crystal; symmetry; system; measured; theory; remark; result
monoclinic In2Ag4Cu2Au; #8; -; -; PBEsol; -; volume 16.5 Å³ per atom
tetragonal Ni4CoFe5; #123; -; -; PBEsol; without LO-TO splitting; highest zone-center phonon frequency 309 cm⁻¹
cubic RhNaF6; #225; -; -; PBEsol+DMFT; -; "largest lasting moment of a d shell in the paramagnet 1.668 μB; largest instantaneous moment of a d shell 2.031 μB"
monoclinic Ti2HfSi3; #5; -; -; r2SCAN; -; "mean distance from Ti to its 7 nearest neighbours 2.664 Å; mean distance from Hf to its 7 nearest neighbours 2.692 Å"
beta-MoZnO4; -; -; band gap 3.22 eV (wolframite); r2SCAN; -; "calculated widest gap near the Fermi level 2.534 eV; calculated gap between filled and empty levels 2.534 eV"
monoclinic Co4Hf2ScSi4; #12; neutral scandium on the hafnium site, 33-atom cell; -; PBEsol; doubtful: it relaxed to a cell whose proportions differ from the given one's by over 8%; density of states within about 0.4 eV of the Fermi level 0.649 states/eV per atom
CaNiSi2; P63/mmc; (11-20) surface, 7.7 Å film; -; LDA; -; density of states within about 0.2 eV of the Fermi level 0.427 states/eV per atom
trigonal SnAuSb; #156; neutral antimony interstitial, 27-atom cell, from the pure elements; -; PET-MAD-S 1.6 (machine-learned potential); -; formation energy 0.31 eV
triclinic AlPdAg5; #1; -; -; SevenNet-0 (machine-learned potential); -; formation energy -0.14 eV per atom
Au7In6Sn2; R3; Ge substituting for In (11-fold site), 1 in 12; -; HSE06; -; density of states within about 0.4 eV of the Fermi level 0.317 states/eV per atom
monoclinic RuMgO4; #14; -; -; SevenNet-l3i5 (machine-learned potential); -; lowest optical phonon at the zone centre (negative if imaginary) -83.42 cm⁻¹
trigonal V3NbSr5O15; #156; -; -; PBEsol; doubtful; mean electron effective mass 1.44 electron masses
triclinic MnSb2S4; #2; substitutional selenium impurity at the sulfur site (site 4 of 4), 1 in 16; undoped MnSb2S4 (phase not stated): band gap 1.0 eV (600 to 750 K, thermal gap, electrical conductivity); HSEsol; not the ground state; "calculated widest gap near the Fermi level 1.487 eV; calculated gap between filled and empty levels 1.487 eV; net spin moment of the cell 20 μB; largest spin moment on one atom 4.520 μB"
tetragonal Co8Ti; #139; neutral cobalt-site vacancy (next to 11 Co and 1 Ti), 27-atom cell; -; r2SCAN; doubtful; "density of states within about 0.4 eV of the Fermi level 0.772 states/eV per atom; spin polarisation near the Fermi level -62.47 %; net spin moment of the cell 35.87 μB; largest spin moment on one atom 1.862 μB"
YScIrZn; -; (110) film, about 10 Å thick, with Lu for the outermost Sc; -; BEEF-vdW; -; density of states within about 0.2 eV of the Fermi level 0.772 states/eV per atom
tetragonal InTe; I4/mcm; I substituting for Te, 1 in 16; -; PET-OMat-S (machine-learned potential); -; substitution energy -0.23 eV
tetragonal AlGa5Y; #123; -; -; PBEsol; -; density of states within about 0.4 eV of the Fermi level 0.385 states/eV per atom
monoclinic GeS2O8; #12; substitutional nitrogen impurity at the oxygen site (site 2 of 3), 1 in 24; -; r²SCAN+D3(BJ); -; substitution energy 5.05 eV
monoclinic Ga4InAsSb4; #8; neutral arsenic on the gallium site (site 4 of 4), 30-atom cell; -; HISS; doubtful: the k-points may have missed a band edge, or a crossing of bands; "calculated widest gap near the Fermi level 1.202 eV; calculated gap between filled and empty levels 1.202 eV"
tetragonal SnAg(100) slab; #87; 10.6 Å film; -; LDA; -; density of states within about 0.2 eV of the Fermi level 0.436 states/eV per atom
Ca2SiS4; Fddd; -; -; HSE03; -; calculated smallest direct gap 3.661 eV
Hf2GaN; P63/mmc; (10-10) surface, 11.0 Å film; -; r²SCAN+SOC; doubtful: it includes the strain energy of another functional's geometry; surface energy 2.47 J/m²
monoclinic AlCoCl6; #5; nanosheet, 2 layers; -; r²SCAN+rVV10; -; electron affinity 5.50 eV
Zn8SSe7; Cm; neutral S-on-Se antisite (site 5 of 5), 32-atom cell; -; r2SCAN; -; "mean outward shift of the defect site's first shell of neighbours -0.086 Å; largest shift of a host atom 0.091 Å"